r2SCAN gives N₄WZn₃ [#121] a vibrational free energy (50 K) of 68 meV/atom, a vibrational free energy (100 K) of 66 meV/atom, a vibrational free energy (200 K) of 56 meV/atom, a vibrational free energy (298 K) of 39 meV/atom, a vibrational free energy (600 K) of -51 meV/atom and a vibrational free energy (1000 K) of -224 meV/atom.